Calculations on the aqueous half-reaction [VOF2(HF)(H2O)2]⁺ + e⁻ ⇌ [VF3(OH)(H2O)2] with PBE0-D3(BJ)/SMD//B3LYP-D4 with no outer waters and a literature proton hydration energy (remark: the same calculation in ωB97M-V/SMD missed its lab check; the method's mean absolute error on like measurements is 0.38 V) yield a standard reduction potential vs SHE of 1.90 V. Calculations on a single Si antisite atom on the Ta sublattice, 3.3 Å beneath the Si-terminated (10-12) surface of TaSi2 with rev-vdW-DF2 (remark: this method missed its lab check on pure metals; metastable, as a structure with a displaced host atom lies lower) yield a substitution energy (Si taken from solid Si, Ta returned to solid Ta) of 3.46 eV and a segregation energy (from the like site 4.2 Å deep, negative if this site is favored) of -0.46 eV. With RPBE on rescaled PBEsol geometries, we obtain for the (113) cubic NTi surface (Fm-3m, No. 225) (unreconstructed stepped surface with N-terminated (111) terraces, edge termination favoured by PBEsol at midpoint chemical potentials, minimum coordination number 3 (on N), N-deficient by 0.33 atoms per period vs. bulk and terraces) (remark: not checked against measurements) a work function of 4.34 eV. In the lab, NTi (Fm-3m) shows a work function of 4.5 eV (approximate value). With transition-state theory on rev-vdW-DF2//r2SCAN+rVV10 (no better than guessing on published processes), we obtain for the initial uptake of tetrakis(dimethylamido)hafnium after the inhibitor pivalic acid (100 Pa; a layer with a one-molecule gap in each cell wherever it stays) on bare Cu(111) vs. a-SiO2 (4.1 OH/nm²) (p_precursor = 10 Pa) (remark: this method missed its lab check on sticking probabilities; first steps on ideal surfaces, not a film's selectivity; one patch of a glass that a learned potential made; the slab has a lower form; this approach missed its lab check on selectivity; uptake on Cu(111) is rough; uptake on SiO2 is rough) a log10 of the uptake rate on Cu(111) over that on SiO2 (150 °C) of -5.6. Calculations on a free-standing (111) film of 5 cation layers cut from polar orthorhombic (Pca21) HfO2 (polar axis c, with 1 × (O²⁻ added on the positive face and O²⁻ taken off on the negative face) per 45 Å² cell) with r2SCAN+rVV10 (remark: not checked against measurements; the k-mesh can miss a band edge) yield an ionisation energy (polarization's positive face) of 6.38 eV, an ionisation energy (polarization's negative face) of 5.53 eV, an electron affinity (polarization's positive face) of 2.72 eV, an electron affinity (polarization's negative face) of 1.87 eV and a calculated band gap (counting any surface states) of 3.65 eV. Calculations on N_O near the a-HfO2/a-InGaZn4O7 interface (0.5 angstroms inside the InGaZn4O7 (amorphous) from interface 1) with HSE (remark: one site in one model; shallow levels aren't counted; its depth differs with its charge) yield a stable charge with the Fermi level at the VBM of amorphous InGaZn4O7 of 2 e and a stable charge with the Fermi level at the CBM of amorphous InGaZn4O7 of -1 e. With detailed balance with unit sticking on rev-vdW-DF2, we obtain for C2H4(ads) on Ru(10-15) (remark: this method missed its lab check on binding energies) a log10 of the desorption rate constant in s⁻¹ (200 °C) of -2.2, a log10 of the desorption rate constant in s⁻¹ (300 °C) of 1.0 and a log10 of the desorption rate constant in s⁻¹ (400 °C) of 3.3. Calculations on a Br atom (in BBr2; bonded to B) of reacted BBr3 (split into BBr2 (on Cu) and Br (on Cu)) on clean Cu(111) (1.14 nm⁻² coverage) with PBEsol ΔSCF on r2SCAN+rVV10 geometries (remark: its lab check passed, but had no case like this; other products may be lower) yield a core-level Br 3d5/2 binding energy (from the Fermi level, calibrated to one measured line) of 69.26 eV. With ωB97M-V/SMD//B3LYP-D4, we obtain for the intermediate state in Ga-N bond cleavage by H3PO4(aq) in GaN modeled as the cluster Ga(OH)2(H2O)-NHGa(OH)2(H2O) (3 further explicit waters, etchant at 1 mol/L, a path on which the metal first binds the new group; at this point: with the bond whole and a new group other than water on the metal) a Ga-N Wiberg bond order (bond to the leaving group) of 0.54, an intrinsic atomic orbital charge on the central Ga of 1.32 e and an intrinsic atomic orbital charge on the leaving N of -0.95 e. Calculations on CH3CHNCH3 adsorbed on Al-terminated RuAl(100) with rev-vdW-DF2 yield a shortest bond from adsorbate C to surface Al of 2.11 Å, a shortest bond from adsorbate N to surface Al of 1.98 Å, a C-C bond length within the adsorbate of 1.52 Å and a longest C-N bond length within the adsorbate of 1.52 Å. With HSE, we obtain for an Al vacancy in 2H-AlN (lowest-energy configuration for each charge state) (remark: not checked against measurements) a transition level above the valence band top at a hydrostatic volume change of -1.5% (-1/-2) of 2.419 eV, a transition level above the valence band top at a hydrostatic volume change of +1.5% (-1/-2) of 2.353 eV, a transition level above the valence band top at -2% biaxial strain in the (001) plane (-1/-2) of 2.589 eV, a transition level above the valence band top at +2% biaxial strain in the (001) plane (-1/-2) of 2.128 eV, a transition level above the valence band top at -1% strain under uniaxial stress along [100] in the most favourable orientation (-1/-2) of 2.432 eV and a transition level above the valence band top at +1% strain under uniaxial stress along [100] in the most favourable orientation (-1/-2) of 2.343 eV. Calculations on Cl on O's site in amorphous In-Ga-Zn oxide (In:Ga:Zn = 2:3:1) (at an O site originally bonded to Ga at 1.87 Å, Ga at 2.04 Å, In at 2.26 Å, In at 2.41 Å, Fermi level at the conduction band minimum, against ½Cl2 and ½O2) with HSE (remark: a learned potential made the glass; not checked against measurements; one site in one model; may include the glass's own relaxation) yield a formation energy (charge +1) of 2.09 eV and a formation energy (charge -1) of 3.69 eV. With HSE06 ΔSCF on r2SCAN geometries, we obtain for a Ga atom (neighbours O at 1.83, 1.84 and 1.84 Å; H at 1.71 Å; nearest metal Ga at 3.06 Å; 1.71 Å from the defect) at an O vacancy holding two H (charge +2; as one H on metal and a hydroxyl; the missing O was bonded to 2 Ga and 1 Zn; nearest metals Ga at 1.8 Å, Ga at 1.9 Å, Zn at 2.5 Å, Zn at 3.9 Å and Ga at 3.9 Å) in non-crystalline InGaZnO4 (remark: not checked against measurements; a learned potential made the glass; without the cell's charged background, about 0.2 eV higher per unit of positive charge) a core-level Ga 2p binding-energy shift (relative to its element's mean in the defect-free film) of 0.76 eV. With LAK on r2SCAN geometries, we obtain for an O atom (bonded to 2 In and 2 Ga; 2.69 Å from the defect) at an O vacancy (charge 0; the missing O was bonded to 1 In and 3 Ga; nearest metals Ga at 1.3 Å, In at 2.2 Å, Ga at 2.4 Å, Ga at 3.0 Å and In at 3.5 Å) in non-crystalline In-Ga oxide of metal composition In:Ga = 1:5 (remark: such values missed their lab check; a learned potential made the glass) a quadrupole coupling C_Q of ¹⁷O of -3.41 MHz. Calculations on gaseous As(OEt)3⁻ (doublet, anion of: triethoxyarsine) with ωB97X-D3(BJ) (remark: the ion is at best metastable) yield a zero-point energy of 5.685 eV. Calculations on the sublimation 1/2 Al2(C7H10NO)2(Me)4(s) → AlC9H16NO(g) (C7H10NO has SMILES [O-]N=C1CC2CCC1C2) (molecular crystal, space group C2/c, 2 formula units per primitive cell) with PBE0-D4//rev-vdW-DF2 (remark: the same calculation in rev-vdW-DF2 missed its lab check on differences between like compounds) yield a static sublimation energy (no vibrations) of 172.3 kJ/mol and a sublimation enthalpy at 298 K (estimated as the static energy minus 2RT) of 167.4 kJ/mol. Calculations on P on Si's site next to Zr on Si's site in α-quartz SiO2 (P3221) (charge +1, atom: Zr with 4 O at 1.91 to 2.03 Å, part of the defect) with PBEsol ΔSCF on r2SCAN geometries (remark: such values missed their lab check, which had only other elements) yield a core-level Zr 3d binding-energy shift (relative to Zr on Si's site at charge 0) of 1.21 eV. Calculations on cleavage on the (111) plane of ZrC (Fm-3m) (cut between atomic planes 1.36 Å apart, with Zr outermost on one side and C on the other) with r²SCAN (remark: not checked against measurements; the electronic state may change as the cut opens; r2SCAN probably overstates the clean faces' magnetism) yield a rigid work of separation (both faces together, unrelaxed) of 10.95 J/m², an opening at the peak traction of 0.73 Å and a rigid work of separation per broken bond of 2.19 eV. With HSE06 on r2SCAN geometries, we obtain for an O atom (bonded to 2 In and 1 Zn at 1.93 to 2.19 Å) in amorphous In-Ga-Zn-O (In:Ga:Zn = 5:1:6) (pristine structure from quench run 3) (remark: such values missed their lab check; a learned potential made the glass) a quadrupole coupling C_Q of ¹⁷O of 4.48 MHz. With transition-state theory on HSE06-D3(BJ)//r2SCAN+rVV10, we obtain for the reaction SiCl4(g) → SiCl3* + Cl* (dissociative adsorption) at the two atoms of one dimer (bare Si and bare Si) on otherwise saturated Cl/Si(001)-(2×1) surface (cell area 2.36 nm²) (remark: r2SCAN+rVV10 missed its lab check on barriers) a log10 of the rate constant of crossing the barrier in s⁻¹ (from the adsorbed state, 800 °C) of 9.6 and a log10 of the rate constant of crossing the barrier in s⁻¹ (from the adsorbed state, 1000 °C) of 9.9. With r2SCAN-D4//ωB97X-D3(BJ), we obtain for the gas-phase dissociation TeMe(SMe) → TeMe + SMe (remark: not checked against measurements) a bond dissociation energy at 0 K of 2.09 eV. With HSE06 ΔSCF on r2SCAN geometries, we obtain for a vacancy of In next to a vacancy of O in bixbyite In2O3 (Ia-3) (charge -1, on the In site with 6 O at 2.13 to 2.23 Å, atom: O with 3 In at 2.05 to 2.10 Å, 2.5 Å from the defect) (remark: such values missed their lab check) a core-level O 1s binding-energy shift (relative to the perfect crystal) of -1.29 eV. With r2SCAN+rVV10, we obtain for a single tungsten adatom on Mo(110) whose surface layer is a quarter In (remark: the added element's arrangement is assumed) a distance to the nearest Mo atom (at the easiest hop's saddle) of 2.20 Å, a height above the clean surface's outermost atom (at the easiest hop's saddle) of 1.38 Å, a Bader charge (at the easiest hop's saddle) of -0.06 e and a magnitude of its Hirshfeld spin moment (at the easiest hop's saddle) of 1.84 μB. Calculations on the gas-phase dissociative electron attachment e⁻ + InMe2(vinyl) → InMe2⁻ + C2H3 with ωB97M-V//ωB97X-D3(BJ) (remark: not checked against measurements) yield a thermochemical threshold energy at 0 K of 1.87 eV. Calculations on slip on (10-10) with slip vector [0001] in hexagonal CdS (P6_3mc, No. 186) (interplanar spacing 2.40 Å at the slip plane) with LDA on r2SCAN geometries (remark: not checked against measurements; a relaxation didn't converge; the crystal came apart on this path, so it's no barrier to slip) yield a unstable stacking fault energy (relaxed only along the normal) of 1347 mJ/m². Calculations on SO2 adsorbate on a hydroxylated monoclinic ZrO2(-111) surface with a bridging OH coverage of 4.5 per nm² (adsorbed as the whole molecule, 0.75 per square nanometre) with RPBE-D3//r2SCAN+rVV10 (remark: not checked against measurements; a bond of the surface opens) yield an adsorption energy (negative if bound) of -0.95 eV. With transition-state theory on r2SCAN-D4//PBE0-D3(BJ) with Lindemann falloff, we obtain for the gas-phase reaction Al(CH3)Br2 → AlBr + CH3Br (remark: the same calculation in ωB97M-V missed its lab check on main-group rates; the program warned about an electronic state) a log10 of the rate constant in s⁻¹ (300 °C, in 100 Pa of N2) of -22.4. With HSE, we obtain for an N vacancy with added S near the interface of SiO2 on Si3N4 (1.1 angstroms inside the SiO2 (amorphous) from interface 1) (remark: one site in one model) a net spin moment (charge state +1) of 0.00 μB, a length of the S atom's shortest bond, to Si (charge state +1) of 2.137 Å and an intrinsic atomic orbital (IAO) charge of the S atom (charge state +1) of -0.29 e. Calculations on H2(ads) on Ir(211) with detailed balance with unit sticking on optB88-vdW//rev-vdW-DF2 (remark: the same calculation in rev-vdW-DF2 missed its lab check on binding energies; some starts fell apart, so it may be short-lived) yield a log10 of the desorption rate constant in s⁻¹ (200 °C) of 11.4, a log10 of the desorption rate constant in s⁻¹ (300 °C) of 11.4 and a log10 of the desorption rate constant in s⁻¹ (400 °C) of 11.4. With B3LYP-D4/C-PCM with 12 explicit outer waters, we obtain for [AuCl(H2O)]⁰(aq) (linear structure, 2S + 1 = 1) a mean bond length from Au to Cl of 2.293 Å, a mean bond length from Au to water of 2.075 Å, a number of hydrogen bonds donated to the outer waters of 2 and a number of hydrogen bonds accepted from the outer waters of 2. Calculations on the gas-phase reaction ScEt3 + NH3 → ScEt2(NH2) + C2H6 with transition-state theory on PBE0-D3(BJ) (remark: not checked against measurements; the reactants first form a complex; the barrier from the reactants' complex may be much higher) yield a log10 of the rate per molecule in s⁻¹ under 100 Pa of the co-reactant (300 °C) of 6.9 and a log10 of the rate per molecule in s⁻¹ under 100 Pa of the co-reactant (400 °C) of 6.3. Calculations on the gas-phase dissociative ionization e⁻ + InH2(tBu) → InH2⁺ + tBu + 2 e⁻ with ωB97M-V//ωB97X-D3(BJ) (remark: not checked against measurements) yield a thermochemical threshold energy at 0 K of 8.87 eV.